Compound & Symmetry & System & Functional & Remark & Result \\
\hline
stannite copper magnesium tin selenide & - & at a temperature of 300 K & DFT (r2SCAN) & - & percentage ratio of third-order to harmonic forces under classical thermal sampling 22; four-phonon percentage of the total scattering rate of heat-carrying phonons 18; coherences' conductivity κ$_{C}$ as a percentage of total lattice thermal conductivity 2 \\
AgMg$_{2}$InTe$_{4}$ & I-42m & - & r2SCAN+SOC & - & thermopower S (undoped, T = 900 K) -450 uV/K \\
TlBiS$_{2}$ (thallium bismuth sulfide) & R-3m & CB electrons & HSE06+SOC & - & largest ratio of power factor to scattering time at 300 K 4.8 ×10¹⁰ W/(m K² s); largest ratio of power factor to scattering time at 600 K 18 ×10¹⁰ W/(m K² s); largest ratio of power factor to scattering time at 900 K 38 ×10¹⁰ W/(m K² s) \\
Cs$_{2}$In$_{3}$ & I4/mmm & - & r2SCAN+SOC & The undoped crystal's own electrons and holes change the coefficient by 10 μV/K or more up to 10²⁰ per cm³ at 300 K, up to 10²⁰ at 600 K and up to 10²⁰ at 900 K, and the second set's often at heavier doping and lower temperature too. Those values, of which some even have their sign reversed, hang on the gap, and on giving electrons and holes the same relaxation time. r2SCAN can close a real gap. HSE06 gives these bands a gap of 0.16 eV & thermopower S (undoped, T = 300 K) -84 uV/K; thermopower S (undoped, T = 600 K) -77 uV/K; thermopower S (undoped, T = 900 K) -75 uV/K \\
MgMo2O5 & Cmcm & at 300 K & r2SCAN+U & - & κ$_{lat}$ 6.7 W m-1 K-1; isotopically pure lattice thermal conductivity 6.8 W m-1 K-1; κ$_{ph}$ with boundary scattering for 100 nm grains 4.4 W m-1 K-1; thermal diffusivity of the lattice 2.7 mm²/s; C$_{V}$ per unit volume 2.49 MJ/(m³ K); heat-capacity-weighted anharmonic phonon linewidth as a percentage of frequency 3.0 \\
AuCrSe$_{2}$ & R-3m & - & DFT (r2SCAN) & - & highest phonon frequency ω$_{max}$ 309 cm⁻¹ \\
YInTeSe & R3m & - & r2SCAN+rVV10 and r2SCAN & - & stiffness coefficient c$_{11}$ 59.6 GPa; stiffness coefficient c$_{12}$ 20.4 GPa; stiffness coefficient c$_{13}$ 20.1 GPa; stiffness coefficient c$_{33}$ 50.0 GPa; stiffness coefficient c$_{44}$ 14.6 GPa; stiffness coefficient c$_{14}$ -1.8 GPa \\
CaAlH$_{5}$ (calcium aluminum pentahydride) & P2$_{1}$/c & - & DFT (r2SCAN) & - & mean polar LO phonon energy 112 meV \\
Mg$_{4}$Ir$_{7}$As$_{6}$ & Im-3m & - & DFT (r2SCAN) & - & √⟨u²⟩ per Cartesian component for Mg at 298 K 0.101 angstrom; √⟨u²⟩ per Cartesian component for Ir at 298 K 0.075 angstrom; √⟨u²⟩ per Cartesian component for As at 298 K 0.065 angstrom \\
Rb$_{2}$Ti$_{6}$O$_{13}$ (rubidium hexatitanate) & C2/m & - & DFT (r2SCAN) & - & mean Rb on-site force constant 57 N/m; mean Ti on-site force constant 367 N/m; mean O on-site force constant 210 N/m \\
BaSi$_{7}$P$_{10}$ & P1 & at a temperature of 300 K & DFT (r2SCAN) & - & percentage ratio of third-order to harmonic forces under classical thermal sampling 15; four-phonon percentage of the total scattering rate of heat-carrying phonons 5; coherences' conductivity κ$_{C}$ as a percentage of total lattice thermal conductivity 3 \\
LiZn(CO$_{3}$)(OH) & Pmn2$_{1}$ & - & DFT (r2SCAN) & without LO-TO splitting & highest Γ-point phonon frequency 3504 cm⁻¹ \\